crystal & symmetry & case & theory & remark & result \\
\hline
monoclinic HfO$_2$ & P2$_1$/c, #14 & Al-for-Hf substitution (AlHf), charge +1, no free-carrier scattering, 1e20 defects/cm³, averaged over directions & HSE06 (partly with r²SCAN force constants) + T-matrix and Boltzmann transport & the same calculation in r2SCAN missed its lab check on dopants that give free carriers; the host's anharmonic force constants fit less well than usual; rough, as a distortion around the defect is nearly unstable & lattice thermal conductivity at 300 K (with only the defect's mass change) 12.2 W/(m K) \\
clean Co(0001) surface & - & surface Co atom (bonded to H and 9 Co, and to Si of the adsorbate; 0.1 Å above the adsorbate-free surface's top heavy atom; one of 4 alike) beside reacted Si2H6 (split into H4Si2 (on Co) and 2 × H (on Co)), coverage 1.19 per nm² & r²SCAN+rVV10 & other products may be lower & bond length Co-H 1.66 Å; shortest bond length Co-Co 2.40 Å; longest bond length Co-Co 2.59 Å; bond length Co-Si (to the adsorbate) 2.29 Å \\